Relaxed structures from a DFT study of Mg on Al's site at the Sb core of the 30° Shockley partial in AlSb (F-43m)

They can include metastable forms and reference structures, such as a clean host or a free molecule. Learned potentials proposed many of the starting structures, and made any amorphous part.

The defect in the dipole's cell (Al287MgSb288, charge -2, net moment 1 μB), relaxed in r2SCAN:
576
Lattice="23.3494 -21.4254 1.0394 22.1577 21.4254 -0.9375 0 0 17.4789" pbc="T T T"
Sb 13.608 10.243 -0.399
Al 16.148 11.125 -0.262
Al 31.297 11.145 -0.327
Sb 18.729 6.68 -0.211
Sb 26.311 6.672 -0.178
Al 21.255 7.561 -0.176
Al 28.825 7.559 -0.237
Sb 21.229 10.236 -0.19
Sb 28.792 10.23 -0.24
Al 23.753 11.123 -0.184
Sb 16.18 13.809 -0.234
Al 18.718 14.695 -0.155
Al 26.274 14.689 -0.176
Sb 23.876 3.107 -0.091
Al 26.386 4 -0.117
Sb 23.755 13.797 -0.144
Sb 18.785 17.372 -0.062
Sb 26.295 17.361 -0.093
Al 16.565 0.45 0.04
Al 24.01 0.435 0.038
Al 21.322 18.281 -0.033
Sb 14.117 -0.514 0.11
Al 14.15 -3.183 0.286
Al 29.269 -3.115 0.253
Sb 34.463 -3.904 0.414
Al 11.689 -6.86 0.501
Al 34.444 -6.61 0.521
Sb 11.711 -4.233 0.51
Sb 9.139 -7.628 0.647
Al 6.643 -3.158 0.778
Al 37.024 -3.063 0.91
Sb 6.679 -0.476 0.945
Al 4.237 0.482 1.046
Sb 44.873 -0.464 1.172
Al 42.383 0.448 1.235
Sb 4.566 3.144 1.296
Sb 37.191 -0.403 1.367
Al 7.134 3.997 1.392
Sb 7.245 6.688 1.491
Al 37.577 4.08 1.617
Sb 37.621 6.74 1.658
Al 9.801 7.573 1.714
Sb 12.46 3.06 1.792
Sb 35.07 3.261 1.81
Al 32.586 7.623 1.806
Sb 32.57 10.281 1.833
Al 12.341 11.176 1.76
Al 14.951 3.983 1.933
Sb 14.903 6.673 1.874
Sb 30.094 6.681 1.94
Sb 17.429 10.243 1.935
Sb 10.423 -0.65 2.019
Al 30.158 4.006 2.005
Sb 22.527 6.673 2.017
Al 17.433 7.561 1.959
Al 25.046 7.56 2.008
Sb 25.015 10.232 1.997
Al 19.96 11.127 1.992
Al 27.533 11.12 1.954
Sb 19.978 13.805 2.032
Sb 27.526 13.79 1.991
Sb 32.739 -0.45 2.12
Sb 20.082 3.115 2.068
Sb 27.654 3.11 2.071
Al 22.599 3.999 2.082
Al 22.506 14.698 2.051
Sb 22.557 17.374 2.143
Al 25.082 18.283 2.121
Sb 25.305 -0.458 2.222
Al 20.248 0.446 2.235
Al 27.813 0.437 2.182
Al 12.828 0.461 2.211
Sb 17.752 -0.452 2.275
Sb 20.39 -18.297 2.395
Al 22.911 -17.391 2.358
Sb 22.991 -14.715 2.44
Al 22.993 -6.689 2.448
Sb 22.931 -4.016 2.376
Al 17.881 -3.123 2.397
Al 25.451 -3.129 2.381
Al 17.974 -13.806 2.505
Al 25.522 -13.826 2.452
Sb 17.98 -11.137 2.533
Sb 25.549 -11.147 2.481
Al 28.084 -10.262 2.531
Al 20.497 -10.249 2.483
Sb 20.474 -7.577 2.466
Sb 28.073 -7.582 2.5
Al 15.429 -6.71 2.543
Sb 15.387 -4.041 2.489
Sb 30.563 -4.006 2.48
Al 33.09 -3.074 2.532
Al 30.605 -6.684 2.58
Al 10.407 -3.263 2.624
Al 35.053 0.722 2.619
Sb 33.157 -11.156 2.673
Al 12.942 -10.295 2.67
Sb 12.933 -7.64 2.7
Sb 35.715 -7.55 2.738
Al 7.881 -6.744 2.849
Sb 7.89 -4.085 2.916
Al 38.264 -6.699 2.979
Al 8.11 0.449 3.025
Sb 38.322 -4.019 3.07
Al 40.885 -3.143 3.172
Sb 3.059 -0.46 3.237
Al 0.574 0.458 3.299
Sb 41.142 -0.474 3.404
Al 38.648 0.4 3.507
Sb 8.401 3.052 3.519
Sb 38.797 3.101 3.752
Sb 11.072 6.685 3.901
Al 36.367 7.615 3.863
Mg 11.053 3.884 4.011
Al 33.867 4.183 4.006
Sb 33.828 6.822 3.998
Al 13.584 7.576 4.023
Sb 13.626 10.271 3.969
Al 31.311 11.148 4.039
Al 28.832 7.572 4.129
Sb 28.799 10.243 4.128
Al 16.157 11.15 4.108
Sb 16.179 13.832 4.14
Sb 16.256 3.117 4.177
Sb 31.425 3.11 4.177
Al 18.781 3.997 4.232
Al 26.385 4 4.249
Sb 18.723 6.675 4.158
Sb 26.319 6.675 4.19
Al 21.249 7.559 4.194
Sb 21.231 10.236 4.179
Al 23.755 11.127 4.186
Sb 23.768 13.803 4.224
Al 18.718 14.705 4.221
Al 26.29 14.7 4.193
Al 31.519 0.414 4.33
Sb 23.877 3.109 4.276
Sb 18.775 17.381 4.321
Sb 26.34 17.375 4.273
Al 21.312 18.283 4.344
Sb 21.534 -0.452 4.419
Sb 29.02 -0.457 4.412
Al 24.036 0.438 4.397
Al 16.431 0.451 4.423
Sb 24.153 -18.29 4.536
Sb 13.927 -0.466 4.502
Al 19.14 -17.4 4.598
Al 26.696 -17.393 4.551
Sb 26.784 -14.713 4.637
Al 21.733 -13.824 4.634
Sb 24.261 -7.581 4.642
Sb 19.149 -4.017 4.585
Sb 26.731 -4.022 4.589
Al 21.657 -3.123 4.551
Al 29.255 -3.12 4.631
Sb 19.214 -14.72 4.673
Al 29.332 -13.836 4.708
Sb 21.753 -11.146 4.666
Sb 29.363 -11.146 4.727
Al 16.721 -10.252 4.729
Al 24.279 -10.258 4.663
Sb 16.699 -7.585 4.719
Al 19.209 -6.688 4.651
Al 26.79 -6.697 4.671
Al 14.104 -3.131 4.655
Sb 14.214 -11.156 4.831
Al 31.904 -10.249 4.847
Sb 31.915 -7.551 4.789
Sb 34.481 -3.904 4.781
Al 11.644 -6.705 4.865
Al 34.45 -6.611 4.889
Sb 11.609 -4.029 4.87
Sb 9.138 -7.614 5.016
Al 6.708 -3.15 5.153
Al 35.112 0.721 5.234
Al 37.064 -3.098 5.26
Sb 6.931 -0.476 5.266
Al 4.422 0.452 5.379
Sb 44.817 -0.46 5.568
Al 42.321 0.448 5.642
Sb 37.423 -0.472 5.718
Sb 4.609 3.125 5.691
Al 7.18 3.969 5.718
Sb 7.261 6.668 5.845
Al 37.603 4.083 5.956
Sb 37.629 6.744 6.025
Al 9.81 7.57 6.039
Sb 35.113 3.237 6.134
Al 12.342 11.176 6.126
Sb 14.899 6.663 6.229
Al 32.58 7.637 6.209
Sb 32.567 10.294 6.218
Sb 12.495 3.009 6.283
Al 30.147 4.013 6.342
Sb 30.088 6.688 6.309
Al 17.428 7.557 6.326
Sb 17.43 10.24 6.301
Al 27.533 11.119 6.325
Sb 20.083 3.116 6.435
Sb 27.645 3.111 6.44
Al 14.971 3.97 6.366
Al 22.6 3.999 6.45
Sb 22.529 6.673 6.385
Al 25.047 7.559 6.374
Sb 25.015 10.232 6.366
Al 19.961 11.125 6.361
Sb 19.985 13.803 6.398
Sb 27.525 13.788 6.366
Al 22.512 14.699 6.417
Sb 32.958 -0.39 6.473
Sb 22.573 17.375 6.504
Al 25.1 18.288 6.479
Sb 17.752 -0.452 6.599
Sb 25.272 -0.461 6.611
Al 20.249 0.446 6.58
Al 27.769 0.438 6.582
Al 22.904 -17.392 6.733
Al 12.706 0.412 6.735
Sb 20.378 -18.297 6.77
Sb 22.988 -14.715 6.812
Al 25.521 -13.822 6.821
Sb 20.47 -7.575 6.84
Al 22.989 -6.689 6.821
Sb 15.371 -4.03 6.838
Sb 22.925 -4.017 6.751
Sb 30.588 -3.984 6.844
Al 17.869 -3.121 6.756
Al 25.444 -3.131 6.754
Al 17.979 -13.802 6.872
Sb 17.98 -11.133 6.906
Sb 25.551 -11.142 6.85
Al 28.088 -10.256 6.9
Al 20.497 -10.247 6.855
Sb 28.084 -7.573 6.869
Al 15.423 -6.698 6.902
Al 30.618 -6.669 6.948
Al 33.121 -3.039 6.889
Al 12.936 -10.278 7.016
Sb 12.922 -7.621 7.016
Sb 33.158 -11.158 7.068
Sb 35.711 -7.549 7.114
Al 10.393 -3.23 7.142
Al 7.879 -6.746 7.227
Sb 7.886 -4.092 7.318
Al 38.258 -6.694 7.362
Sb 38.305 -4.013 7.469
Sb 3.12 -0.454 7.543
Al 8.075 0.462 7.543
Al 40.865 -3.133 7.555
Sb 10.441 -0.644 7.586
Al 0.627 0.456 7.627
Sb 41.051 -0.456 7.823
Sb 8.487 3.105 7.931
Al 38.548 0.475 7.965
Sb 38.781 3.149 8.135
Al 36.363 7.619 8.227
Al 11.103 3.887 8.329
Al 33.865 4.061 8.347
Sb 11.068 6.606 8.269
Sb 13.61 10.244 8.335
Sb 33.853 6.732 8.354
Al 13.601 7.542 8.388
Al 31.297 11.155 8.413
Sb 31.39 3.137 8.534
Sb 18.73 6.683 8.525
Al 28.825 7.562 8.503
Sb 21.233 10.24 8.55
Sb 28.793 10.233 8.5
Al 16.15 11.127 8.474
Sb 16.182 13.811 8.505
Al 31.604 0.474 8.615
Sb 16.308 3.107 8.569
Sb 23.873 3.107 8.648
Al 18.814 4.007 8.614
Al 26.384 4 8.621
Sb 26.311 6.673 8.561
Al 21.256 7.564 8.563
Al 23.757 11.129 8.556
Sb 23.764 13.804 8.595
Al 18.721 14.696 8.584
Al 26.284 14.702 8.563
Sb 26.324 17.376 8.647
Sb 29.097 -0.448 8.745
Sb 18.79 17.373 8.677
Al 21.33 18.281 8.705
Sb 21.492 -0.452 8.797
Al 16.537 0.441 8.797
Al 24 0.435 8.778
Sb 24.161 -18.292 8.903
Al 26.7 -17.394 8.915
Al 21.642 -3.123 8.921
Sb 14.08 -0.496 8.877
Al 19.142 -17.394 8.976
Sb 19.214 -14.716 9.045
Sb 26.789 -14.715 9
Al 21.734 -13.823 9.005
Sb 21.757 -11.145 9.034
Al 24.282 -10.256 9.032
Sb 24.267 -7.579 9.009
Al 19.194 -6.685 9.022
Al 26.796 -6.692 9.037
Sb 19.13 -4.013 8.954
Sb 26.742 -4.015 8.954
Al 14.121 -3.161 9.041
Al 29.269 -3.115 8.993
Al 29.341 -13.848 9.059
Sb 29.363 -11.156 9.094
Al 16.709 -10.249 9.097
Sb 16.68 -7.579 9.088
Sb 14.193 -11.139 9.196
Al 31.897 -10.243 9.222
Sb 31.908 -7.548 9.165
Al 11.683 -6.815 9.245
Sb 34.463 -3.906 9.156
Al 34.444 -6.611 9.263
Sb 11.677 -4.189 9.253
Sb 9.141 -7.619 9.389
Al 6.676 -3.12 9.524
Al 37.024 -3.064 9.65
Sb 6.766 -0.435 9.704
Al 4.301 0.47 9.78
Sb 44.888 -0.464 9.909
Al 42.393 0.446 9.974
Sb 37.189 -0.404 10.106
Sb 4.618 3.137 10.053
Al 7.199 3.993 10.114
Sb 7.245 6.681 10.227
Al 37.574 4.08 10.354
Sb 37.62 6.741 10.394
Al 9.802 7.533 10.422
Sb 35.068 3.261 10.548
Al 32.587 7.625 10.544
Al 12.343 11.165 10.496
Sb 12.436 3.056 10.591
Sb 14.907 6.672 10.604
Sb 32.57 10.283 10.571
Al 14.96 3.987 10.698
Al 30.159 4.007 10.743
Sb 30.094 6.683 10.678
Al 17.44 7.56 10.697
Al 25.046 7.56 10.747
Sb 17.427 10.241 10.673
Sb 25.015 10.233 10.737
Al 19.96 11.127 10.732
Al 27.532 11.121 10.694
Sb 27.526 13.79 10.732
Sb 20.092 3.112 10.817
Sb 27.655 3.111 10.808
Al 22.606 3.999 10.826
Sb 22.527 6.673 10.756
Sb 19.979 13.805 10.771
Al 22.508 14.7 10.79
Sb 10.373 -0.65 10.895
Sb 32.739 -0.45 10.858
Al 27.812 0.439 10.919
Sb 22.565 17.376 10.882
Al 25.092 18.287 10.856
Sb 17.737 -0.454 11.03
Sb 25.304 -0.458 10.957
Al 12.757 0.415 11.011
Al 20.238 0.442 10.982
Sb 20.392 -18.298 11.136
Al 22.913 -17.393 11.1
Sb 22.93 -4.016 11.111
Al 17.871 -3.124 11.142
Al 25.45 -3.129 11.118
Sb 22.993 -14.716 11.179
Al 17.973 -13.805 11.242
Al 25.525 -13.826 11.187
Sb 25.548 -11.147 11.22
Al 20.495 -10.248 11.219
Sb 20.472 -7.576 11.201
Sb 28.073 -7.585 11.238
Al 22.992 -6.689 11.185
Sb 15.372 -4.035 11.234
Sb 30.562 -4.005 11.221
Sb 17.979 -11.136 11.268
Al 28.083 -10.266 11.266
Al 15.421 -6.703 11.288
Al 30.603 -6.682 11.323
Al 33.089 -3.074 11.272
Sb 33.165 -11.186 11.424
Al 12.937 -10.28 11.411
Sb 12.921 -7.622 11.444
Al 10.397 -3.224 11.408
Al 35.052 0.722 11.357
Sb 35.714 -7.558 11.479
Al 7.878 -6.739 11.59
Al 38.263 -6.704 11.719
Sb 7.891 -4.083 11.665
Sb 38.322 -4.023 11.81
Al 40.884 -3.146 11.909
Al 8.18 0.439 11.866
Sb 3.084 -0.455 11.969
Al 0.592 0.455 12.035
Sb 41.142 -0.476 12.138
Al 38.648 0.399 12.243
Sb 8.487 3.089 12.314
Sb 38.794 3.1 12.488
Al 36.367 7.613 12.598
Al 11.072 3.899 12.689
Al 33.867 4.182 12.744
Sb 11.069 6.611 12.653
Sb 33.828 6.82 12.735
Sb 13.609 10.242 12.709
Al 13.605 7.541 12.766
Al 16.147 11.13 12.847
Al 31.311 11.144 12.778
Sb 16.26 3.104 12.923
Sb 31.425 3.11 12.915
Sb 18.722 6.672 12.898
Sb 26.32 6.674 12.929
Al 21.25 7.558 12.934
Al 28.833 7.571 12.869
Sb 21.229 10.235 12.918
Sb 28.799 10.241 12.867
Al 23.754 11.126 12.925
Sb 16.171 13.817 12.879
Al 26.288 14.7 12.932
Sb 23.886 3.108 13.016
Al 18.789 3.995 12.976
Al 26.392 4 12.989
Sb 23.766 13.803 12.964
Al 18.711 14.696 12.959
Sb 26.335 17.377 13.017
Sb 29.02 -0.455 13.15
Al 24.043 0.437 13.135
Al 31.519 0.414 13.068
Sb 18.77 17.374 13.059
Al 21.307 18.28 13.078
Sb 21.542 -0.457 13.155
Al 16.418 0.437 13.19
Sb 24.165 -18.291 13.274
Al 19.136 -17.4 13.334
Al 26.71 -17.392 13.284
Sb 19.153 -4.023 13.32
Sb 26.731 -4.023 13.326
Al 21.661 -3.127 13.289
Sb 13.9 -0.473 13.295
Sb 19.213 -14.721 13.41
Sb 26.785 -14.712 13.375
Al 21.733 -13.823 13.37
Al 29.332 -13.835 13.443
Sb 21.751 -11.146 13.402
Al 24.276 -10.256 13.399
Sb 24.26 -7.58 13.379
Al 19.211 -6.693 13.389
Al 26.788 -6.698 13.407
Al 14.098 -3.141 13.414
Al 29.253 -3.116 13.369
Sb 29.361 -11.147 13.465
Al 16.723 -10.258 13.465
Sb 16.702 -7.593 13.452
Sb 31.915 -7.559 13.528
Sb 34.481 -3.907 13.52
Sb 14.215 -11.159 13.563
Al 31.904 -10.259 13.585
Al 11.641 -6.705 13.627
Al 34.45 -6.615 13.628
Sb 11.6 -4.027 13.644
Sb 9.137 -7.619 13.755
Al 6.703 -3.147 13.889
Al 37.063 -3.1 13.998
Sb 6.901 -0.466 14.044
Al 35.111 0.721 13.972
Al 4.399 0.458 14.142
Sb 44.814 -0.462 14.296
Al 42.318 0.447 14.375
Sb 4.627 3.132 14.422
Sb 37.423 -0.473 14.455
Al 7.197 4.001 14.493
Sb 7.246 6.687 14.597
Al 37.602 4.081 14.693
Sb 37.629 6.741 14.761
Al 9.801 7.538 14.81
Sb 12.391 3.041 14.947
Sb 35.112 3.236 14.873
Al 32.58 7.632 14.948
Al 12.342 11.168 14.87
Sb 14.893 6.655 14.983
Sb 30.089 6.686 15.048
Sb 17.423 10.232 15.042
Sb 32.568 10.287 14.957
Al 14.939 3.965 15.074
Al 30.149 4.011 15.082
Sb 22.53 6.672 15.124
Al 17.43 7.548 15.069
Al 25.049 7.557 15.113
Sb 25.014 10.23 15.105
Al 19.956 11.119 15.1
Al 27.532 11.115 15.064
Sb 19.978 13.797 15.137
Sb 27.519 13.783 15.105
Sb 32.958 -0.389 15.211
Sb 20.096 3.112 15.171
Sb 27.647 3.111 15.181
Al 22.61 3.999 15.188
Al 22.506 14.695 15.156
Sb 22.56 17.371 15.243
Al 25.083 18.285 15.216
Sb 17.777 -0.462 15.336
Sb 25.277 -0.463 15.349
Al 20.269 0.442 15.317
Al 27.772 0.439 15.322
Sb 20.373 -18.298 15.504
Al 22.897 -17.39 15.462
Sb 22.986 -14.713 15.547
Sb 22.929 -4.019 15.489
Al 17.885 -3.132 15.496
Al 25.447 -3.132 15.492
Al 12.66 0.416 15.524
Al 17.98 -13.805 15.61
Al 25.518 -13.817 15.557
Sb 17.982 -11.136 15.643
Sb 25.548 -11.138 15.587
Al 28.084 -10.254 15.638
Al 20.498 -10.249 15.593
Sb 20.473 -7.578 15.578
Sb 28.082 -7.572 15.606
Al 15.434 -6.719 15.64
Al 22.992 -6.691 15.56
Sb 15.39 -4.053 15.57
Sb 30.587 -3.983 15.581
Al 33.12 -3.039 15.627
Al 30.616 -6.666 15.682
Sb 33.165 -11.183 15.796
Al 12.941 -10.297 15.754
Sb 12.934 -7.644 15.753
Sb 35.709 -7.556 15.852
Al 10.381 -3.272 15.93
Al 7.875 -6.762 15.962
Al 38.256 -6.699 16.101
Sb 7.868 -4.106 16.057
Sb 38.303 -4.016 16.207
Al 40.863 -3.135 16.292
Sb 3.082 -0.457 16.287
Al 7.987 0.485 16.322
Al 0.598 0.458 16.365
Sb 10.362 -0.66 16.546
Sb 41.05 -0.457 16.558
Al 38.547 0.475 16.701
Sb 8.459 3.114 16.703
Sb 38.781 3.149 16.874
Sb 11.058 6.613 17.036
Al 36.366 7.609 16.966
Al 11.082 3.898 17.08
Al 33.866 4.059 17.088
Sb 33.854 6.729 17.095
Al 13.596 7.541 17.145
Sb 16.296 3.11 17.279
Sb 31.39 3.136 17.275
Al 18.809 4.005 17.333
Al 31.605 0.473 17.355
Sb 21.506 -0.455 17.535
Sb 29.098 -0.448 17.486
Sb 24.148 -18.289 17.629
Al 26.682 -17.384 17.635
Al 19.141 -17.394 17.713
Sb 26.782 -14.707 17.737
Al 21.733 -13.822 17.743
Sb 19.142 -4.019 17.694
Sb 26.742 -4.015 17.695
Al 21.651 -3.125 17.66
Sb 19.213 -14.716 17.784
Al 29.332 -13.835 17.819
Sb 21.756 -11.145 17.774
Sb 29.359 -11.145 17.832
Al 16.714 -10.259 17.837
Al 24.282 -10.255 17.773
Sb 16.69 -7.59 17.828
Sb 24.268 -7.579 17.75
Al 19.202 -6.691 17.761
Al 26.796 -6.692 17.777
Sb 14.199 -11.151 17.936
Al 31.896 -10.241 17.948
Sb 31.908 -7.546 17.893
